DFT results

formula; space group; system; theory; remark; calculated energy gap [eV]
SnSi3O8; C2, no. 5; +4.5% biaxial strain in the (001) plane; DFT (LDA); doubtful: the cells may differ in a second way, such as a distortion that only some of them made, so their differences needn't come from the stated change; 3.5